Simulation summary

ordered AlP₀.₂Sb₀.₈ (R3m), Al-site Pb (PbAl) (site 1 of 5), 1/20 substitution
functional: SOGGA11
remark: doubtful: the moment doesn't fit the electron count, so bands are partly filled on this k-mesh
net spin moment of the cell: 0.556 μB
largest spin moment on one atom: 0.071 μB

Sn3Ge2Si7 (Cm), Ga substituting for Ge (next to 4 Si), 1 in 6
functional: DFT-PBEsol
density of states within about 0.4 eV of the Fermi level: 0.094 states/eV per atom

Mg2Y3Sc (P4/mmm), (101) surface, 10.4 Å film
functional: hybrid DFT (HSE06)
work function: 3.34 eV

WVS₃Se (P3m1), neutral vanadium-site vacancy (v_V) (next to 3 S and 3 Se), 36-atom supercell, elemental reference states
functional: vdW-DF
remark: doubtful: it includes the strain energy of another functional's geometry
formation energy: 3.74 eV

Sc₅S₇ (C2/m), neutral Sc-site vacancy (VSc) (site 1 of 3), cell size N_atoms = 36
functional: hybrid DFT (HSE06)
density of states within about 0.4 eV of the Fermi level: 0.001 states/eV per atom

InCu₃O₂ (Ibam)
functional: SevenNet-l3i5 (machine-learned potential)
remark: doubtful: it relaxed to a cell whose proportions differ from the given one's by over 8%
shear modulus (Hill average): 10.36 GPa
Young's modulus (Hill average): 29.71 GPa
Poisson's ratio (Hill average): 0.434

ordered Sn₀.₃₁₂₅Ge₀.₃₇₅Si₀.₃₁₂₅ (P3m1), neutral Ge-site vacancy (VGe) (site 1 of 6), cell size N_atoms = 64
functional: BEEF-vdW
density of states within about 0.4 eV of the Fermi level: 0.155 states/eV per atom

BiTe2 (C2/m), neutral Bi vacancy (site 1 of 2), 36-atom cell
functional: HSE06+D3(BJ)
theoretical widest gap near the Fermi level: 0.723 eV
theoretical gap between filled and empty levels: 0.000 eV

CrIr (P4/mmm), (101) surface, 4.3 Å film
functional: DFT (r2SCAN)
remark: doubtful: the cells may be in different spin or electronic states, so their differences needn't come from the stated change
work function: 5.04 eV

Ga₃Al₃P₄As₂ (Cm), neutral Ga-site vacancy (VGa) (site 3 of 3), cell size N_atoms = 36
functional: hybrid DFT (HSE06)
remark: doubtful: the moment doesn't fit the electron count, so bands are partly filled on this k-mesh
theoretical widest gap near the Fermi level: 1.409 eV
theoretical gap between filled and empty levels: 0.000 eV
net spin moment of the cell: 1.499 μB
largest spin moment on one atom: 0.306 μB

WMn₄Al (F4̄3m), Mn-site Re (ReMn), 1/16 substitution
functional: MS-PBEl
density of states within about 0.4 eV of the Fermi level: 0.849 states/eV per atom
spin polarisation near the Fermi level: 29.69 %
largest spin moment on one atom: 1.372 μB

ordered Hf₁.₅Zr₀.₅N (C2/m), N-site C (CN) (next to 4 Hf and 2 Zr), 1/12 substitution
functional: DFT (r2SCAN)
substitution energy: 1.80 eV

LaAu₂GaSn (P4/nmm), (100) slab, 9.1 Å thick film
functional: hybrid DFT (HSE06)
remark: doubtful: it includes the strain energy of another functional's geometry
surface energy: 1.03 J/m²

Zr₂TiS₆, neutral Zr-site vacancy (VZr) in a sheet, cell size N_atoms = 27
functional: HISS
remark: doubtful
electron affinity: 5.24 eV

Hg₂ZnS₃ (C2)
functional: HSE06+D3(BJ)
theoretical widest gap near the Fermi level: 2.456 eV
theoretical gap between filled and empty levels: 2.456 eV

HfSnO₄ (P2/c), (001) slab, 10.5 Å thick film
functional: DFT-PBEsol
surface energy: 1.57 J/m²